Simulation summary

Formula; Space group; System; Functional; Remark; Result
the gas-phase reaction ZnH(OiPr) → ZnH(OH) + propene; -; -; transition-state theory on r²SCAN-D4//PBE0-D3(BJ); not checked against measurements; "log10 of the high-pressure rate constant in s⁻¹ (200 °C) -12.4; log10 of the high-pressure rate constant in s⁻¹ (300 °C) -7.8; log10 of the high-pressure rate constant in s⁻¹ (400 °C) -4.5"
gas-phase dissociation InMe(PH3) → In(PH3) + CH3; -; -; B2GP-PLYP-D3(BJ)//ωB97X-D3(BJ); not checked against measurements; bond dissociation energy at 0 K 2.21 eV
one silicon atom replacing a host atom in the outermost atomic plane of the stepped (211) face of iridium; -; -; r²SCAN+rVV10 on rescaled rev-vdW-DF2 geometries; the same calculation in rev-vdW-DF2 missed its lab check on pure metals; "substitution energy (Si taken from solid Si, Ir returned to solid Ir) -2.05 eV; segregation energy (from the like site 4.6 Å deep, negative if this site is favored) -1.76 eV"
amorphous InGaZnO4 with an amorphous SiO2 overlayer (model #2); -; "Si atom (bonded to 3 O at 1.62 to 1.64 Å and 1 In at 2.65 Å; 1.3 Å from the defect's centre; 1.2 Å into the amorphous SiO2 from the interface) at an O vacancy (charge 0; 0.4 Å into the amorphous SiO2 from the interface) in a stack"; HSE; "one small model of the interface; includes a wider rearrangement of the stack"; intrinsic-atomic-orbital (IAO) charge of Si (ground state) 1.40 e
amorphous In-Ga-Zn oxide (In:Ga:Zn = 1:2:1); -; defect-free; r²SCAN with semicore states; "such values missed their lab check; a learned potential made the glass"; "mean size of the quadrupole coupling C_Q of ⁶⁷Zn (highest of 4 quenched samples) 25.8 MHz; scatter (1σ) of the mean size of the quadrupole coupling C_Q of ⁶⁷Zn (over 4 quenched samples) 1.6 MHz; mean size of the quadrupole coupling C_Q of ⁷¹Ga (mean over 4 quenched samples) 17.9 MHz; mean size of the quadrupole coupling C_Q of ⁷¹Ga (lowest of 4 quenched samples) 16.8 MHz; mean size of the quadrupole coupling C_Q of ⁷¹Ga (highest of 4 quenched samples) 18.8 MHz; scatter (1σ) of the mean size of the quadrupole coupling C_Q of ⁷¹Ga (over 4 quenched samples) 0.9 MHz"
lone tungsten adatom on suspended monolayer 1H-MoSe2 with one Mo and three of its coordinating Se atoms missing, cut from the upper surface; -; saddle-point geometry for through-sheet diffusion; r²SCAN+rVV10; -; "height above the sheet's mid-plane -1.25 Å; Bader charge of W 0.81 e; Hirshfeld moment of W 0.67 μB; net spin moment 2 μB; shortest W-Se distance 2.38 Å; shortest W-Mo distance 2.52 Å"
free-standing (110) slab of tetragonal (P42/nmc) ZrO2 with 6 cation layers; -; Miller indices referred to a 3.6 × 3.6 × 5.2 Å cell, under +3% biaxial strain, clean surfaces, symmetry-constrained; one-shot HSE06 on r²SCAN+rVV10 orbitals and geometries; not checked against measurements; energy of the equally strained crystal that it was cut from relative to the bulk monoclinic (P21/c) phase without strain 172.8 meV per cation
wurtzite ZnO; P63mc, no. 186; Sn_Zn-S_O pair, defect charge of +2; r²SCAN; such values missed their lab check, which had only other elements; "initial-state Zn 2p binding-energy shift from the perfect crystal (mean over 3 atoms 2.9 Å from the defect's centre) 1.21 eV; initial-state Zn 2p binding-energy shift from the perfect crystal (mean over 3 atoms 4.0 Å from the defect's centre) 1.09 eV; initial-state Zn 2p binding-energy shift from the perfect crystal (one atom 4.5 Å from the defect's centre) 0.57 eV; initial-state Zn 2p binding-energy shift from the perfect crystal (one atom 6.2 Å from the defect's centre) 1.49 eV"
Ti(NMe2)4 adsorbed on bare Cu(111); -; undissociated, 0.67 molecules/nm²; vdW-DF2; the same calculation in r2SCAN+rVV10 missed its lab check; adsorption energy (negative if bound) -0.73 eV
gaseous BCl(PH3); -; name: chloro(phosphine)boron; ωB97X-D3(BJ); "a ground state's spin is unsure; the neutral has a lower form"; "B-Cl distance 1.718 Å; B-P distance 2.967 Å; Cl-B-P angle 111 degrees"
surface reaction CH2NC(CH3)NCH* → CH2NC(CH3)NC* + H* on the Ni-terminated δ-Ni2Si(100) surface (axes b < a < c); -; -; rev-vdW-DF2; this method missed its lab check; activation barrier from the adsorbed reactant 0.64 eV
aqueous [As(C2O4)(OH)4]⁻; -; "octahedral, singlet, ligand bound by 2 carboxyl O; ligand, in any protonation state: oxalate"; B3LYP-D4/C-PCM with 12 explicit outer waters; -; "mean bond length from As to the ligand's carboxyl O 1.963 Å; mean bond length from As to hydroxide 1.807 Å; number of hydrogen bonds donated to the outer waters 3; number of hydrogen bonds accepted from the outer waters 6"
gaseous NsBu2; -; name: di-sec-butylaminyl radical; CCSD(T)//ωB97X-D3(BJ); "not checked against measurements; spin-contaminated"; vertical ionization energy 8.69 eV
an extra Na atom in amorphous Si3N4; -; charge +1, Fermi level at mid-gap, mean over cells' lowest sites; r²SCAN; "not checked against measurements; a learned potential made the glass; the guest binds to a flaw of the glass in some cells"; "solution energy (against bulk Na) -0.93 eV; solution energy (against a free Na atom) -2.00 eV"
wurtzite ZnO with Li on 8.33% of the cation sites and B on 8.33% of the cation sites; -; stress-free, one quasi-random Zn40Li4B4O48 cell; GGA-PBEsol; not checked against measurements; "static permittivity perpendicular to c (at fixed strain) 10.35; static permittivity along c (at fixed strain) 10.48"
an isolated pair of neutral Si and Lu atoms; -; lowest electronic state found, head-on collision, by centre-of-mass energy; scalar-relativistic LDA; not checked against measurements; "distance of closest approach (at 1 eV) 1.821 Å; distance of closest approach (at 3 eV) 1.719 Å; distance of closest approach (at 10 eV) 1.523 Å; distance of closest approach (at 30 eV) 1.292 Å; distance of closest approach (at 100 eV) 1.029 Å; distance of closest approach (at 300 eV) 0.784 Å"